DFT results

GaBP2 (space group #160), (11-20) facet, 7.0 Å film by DFT (LDA) → surface energy γ 0.9 J m⁻²
TaW2N3 (space group P-62c), (10-10) surface, 4.3 Å film by SevenNet-0 (machine-learned potential) → surface energy γ 1.6 J m⁻²
Sr2ZrTiO6 (strontium zirconium titanium oxide) (space group #87), (100) facet, 5.6 Å film by rigid-ion Morse (force field) → surface energy γ 1.5 J m⁻²
Al2Cu intermetallic (space group #164), (0001) facet, 12.4 Å film by DFT (LDA) (remark: doubtful: it includes the strain energy of another functional's geometry) → surface energy γ 1.4 J m⁻²
GeSiO4 (space group P21/c), (001) surface, 9.4 Å film by MACE-MPA-0+D3(BJ) (machine-learned potential) → surface energy γ 2.0 J m⁻²
Ga2AlSb3 (gallium aluminum antimonide) (space group #44), (100) facet, 8.7 Å film by TPSS (remark: doubtful: it includes the strain energy of another functional's geometry) → surface energy γ 0.5 J m⁻²
TaMo5 intermetallic (space group #65), (010) facet, 6.7 Å film by DFT-PBE → surface energy γ 2.9 J m⁻²
HfGe2 (space group Cmcm), (001) surface, 7.5 Å film by DFT (r2SCAN) → surface energy γ 1.2 J m⁻²
ThCd3 (space group P63/mmc), (0001) surface, 7.3 Å film by r²SCAN+SOC (remark: doubtful: it includes the strain energy of another functional's geometry) → surface energy γ 1.0 J m⁻²
Ta2W intermetallic (space group #123), (110) facet, 9.2 Å film by EAM (force field) → surface energy γ 2.1 J m⁻²
ScGaO3 (space group C2/m), (001) surface, 11.7 Å film by SevenNet-l3i5 (machine-learned potential) → surface energy γ 1.4 J m⁻²
CoNiSi2 (space group Pmn21), (010) surface, 15.6 Å film by PET-OMat-S (machine-learned potential) → surface energy γ 2.4 J m⁻²